Mn3Co4Ge2 [#164] by DFT (PBEsol) → transverse wave speed cT in a polycrystalline solid 3.191 km s⁻¹, Debye temperature from elastic constants 472.9 K
CsRb3Na4Se2Te2 [I4mm] by PET-MAD-S 1.6 (machine-learned potential) → transverse wave speed cT in a polycrystalline solid 1.706 km s⁻¹, Debye temperature from elastic constants 173.4 K
La6N4SeS [#12] by MACE-MPA-0 (machine-learned potential) → transverse wave speed cT in a polycrystalline solid 2.654 km s⁻¹, Debye temperature from elastic constants 318.5 K
InGaAl3P5 [R3m] by DFT (PBEsol) → transverse wave speed cT in a polycrystalline solid 3.645 km s⁻¹, Debye temperature from elastic constants 435.7 K
Al5PAs2Sb2 [#160] by DFT (PBEsol) → transverse wave speed cT in a polycrystalline solid 3.057 km s⁻¹, Debye temperature from elastic constants 347.6 K
Al2GaBAs4 [#25] by GFN1-xTB (tight binding) → transverse wave speed cT in a polycrystalline solid 2.822 km s⁻¹, Debye temperature from elastic constants 346.9 K
BaSrMgAs2 [#36] by DFT (PBEsol) → transverse wave speed cT in a polycrystalline solid 2.364 km s⁻¹, Debye temperature from elastic constants 252.4 K
Ta2MoCu6Al3 [#65] by MACE-MPA-0 (machine-learned potential) → transverse wave speed cT in a polycrystalline solid 2.494 km s⁻¹, Debye temperature from elastic constants 349.7 K
Ca2In4SiGe3 [Cm] by PET-MAD-S 1.6 (machine-learned potential) → transverse wave speed cT in a polycrystalline solid 2.352 km s⁻¹, Debye temperature from elastic constants 265.9 K
Fe2Mn5CoAl4 [#107] by MACE-MPA-0 (machine-learned potential) → transverse wave speed cT in a polycrystalline solid 3.412 km s⁻¹, Debye temperature from elastic constants 490.8 K
Ga2Al2PSb3 [#42] by PET-OMat-S (machine-learned potential) → transverse wave speed cT in a polycrystalline solid 2.668 km s⁻¹, Debye temperature from elastic constants 292.2 K
Mg4TeS3 [P-43m] by DFT (PBEsol) → transverse wave speed cT in a polycrystalline solid 2.433 km s⁻¹, Debye temperature from elastic constants 279.1 K
BeAl2Te3Se [#1] by DFT (PBEsol) → transverse wave speed cT in a polycrystalline solid 2.315 km s⁻¹, Debye temperature from elastic constants 256.2 K
TaW3 [Immm] by DFT (PBEsol) → transverse wave speed cT in a polycrystalline solid 2.649 km s⁻¹, Debye temperature from elastic constants 349.2 K
LiVSe3 [#8] by optB88-vdW → transverse wave speed cT in a polycrystalline solid 1.465 km s⁻¹, Debye temperature from elastic constants 167.3 K
BaLaZn3In [#156] by DFT (PBEsol) → transverse wave speed cT in a polycrystalline solid 1.620 km s⁻¹, Debye temperature from elastic constants 182.6 K
PtRhCuAl3 [#139] by PET-OMAD-S (machine-learned potential) (remark: doubtful: it relaxed to a cell whose proportions differ from the given one's by over 8%) → transverse wave speed cT in a polycrystalline solid 2.253 km s⁻¹, Debye temperature from elastic constants 318.2 K
Mg2PtO4 [Cmmm] by DFT (PBEsol) → transverse wave speed cT in a polycrystalline solid 3.212 km s⁻¹, Debye temperature from elastic constants 476.8 K
TlInTi2O7 [C2] by SevenNet-0 (machine-learned potential) → transverse wave speed cT in a polycrystalline solid 2.380 km s⁻¹, Debye temperature from elastic constants 327.1 K
Y2ZnCo3 [R-3m] by r2SCAN meta-GGA (remark: doubtful: it relaxed to a cell whose proportions differ from the given one's by over 8%) → transverse wave speed cT in a polycrystalline solid 2.396 km s⁻¹, Debye temperature from elastic constants 313.4 K
Pt2NiZn [#65] by HSE06 hybrid DFT → transverse wave speed cT in a polycrystalline solid 2.181 km s⁻¹, Debye temperature from elastic constants 306.2 K
ZnLuGaSe2STe [#1] by HSE06 hybrid DFT → transverse wave speed cT in a polycrystalline solid 1.433 km s⁻¹, Debye temperature from elastic constants 157.7 K
KRbAsOF5 [#44] by DFT (PBEsol) → transverse wave speed cT in a polycrystalline solid 1.539 km s⁻¹, Debye temperature from elastic constants 200.4 K
Co2NiCu3Sn6 [#148] by MACE-MPA-0 (machine-learned potential) → transverse wave speed cT in a polycrystalline solid 2.099 km s⁻¹, Debye temperature from elastic constants 266.5 K